HSE06 hybrid DFT gives a neutral vacancy on the W sublattice (V$_{W}$) in Ti$_2$W$_2$N$_3$ (space group No. 139) (35-atom cell) a density of electronic states g(E) within roughly 0.4 eV on either side of the Fermi level of 0.310 states/eV per atom.
DFT (PBEsol) predicts that Cu substituting for Pd (site 1 of 7) in Pd14ZnAs (space group Amm2) (1 in 28) has a ΔE$_{sub}$ of -0.18 eV.
HSE06 hybrid DFT predicts that a 2D sheet of MoNCl$_3$ (space group No. 2) (2 layers) has a theoretical VBM–CBM gap of 2.76 eV.
TM predicts that the (110) surface of CuAuSn (space group No. 216) (10.7 Å film) has a theoretical VBM–CBM gap of 0.00 eV.
DFT (PBEsol) predicts that Sc$_6$As$_2$SeS (space group No. 6) has a theoretical VBM–CBM gap of 0.00 eV.
HSE06 hybrid DFT gives Sn substituting for Sb in Cs2PbSbH (space group P21/m) (1 in 8) a lattice parameter a of 7.654 angstrom, a lattice parameter b of 4.690 angstrom, a lattice parameter c of 11.61 angstrom, a ⟨d$_{NN}$⟩ (dopant site, 2-fold coordination) of 3.049 angstrom and a volumetric strain based on volume per atom of 0.508 %.
DFT (PBEsol) predicts that the (100) surface of Rh$_3$NiB$_2$ (space group No. 12) (10.9 Å film) has an electron work function of 4.91 eV.
Hartree-Fock predicts that a Cr substitutional on Ge (Cr$_{Ge}$) in rhombohedral GeTe (12.5% Cr) has a total magnetization of the cell of 4 μB and a maximum site-projected spin moment of 4.255 μB.